According to optB88-vdW, MnFeCo2Ni8 (Fmm2) (remark: doubtful: it includes the strain energy of another functional's geometry) has a formation energy referenced to the Pmm2 phases of FeCoNi4 and MnCoNi4 of -1.657 meV/atom.